| Compound | Case | Method | Wiberg bond order (WBO) of the indium–nitrogen bond to the leaving group | net atomic charge of the indium centre from intrinsic atomic orbitals [e] | q_IAO(leaving N) [e] |
|---|---|---|---|---|---|
| the second transition state in the aqueous cleavage of the In-N bond of InF2(H2O)-NHIn(OH)2(H2O) (a cluster model of InN) by H2O2 (keeping its O-O bond) | 3 further explicit waters, etchant at 1 mol/L, a path on which the metal first binds the new group; at this point: In-N breaks and 2 H transfers | ωB97M-V/SMD//B3LYP-D4 | 0.11 | 1.62 | -1.02 |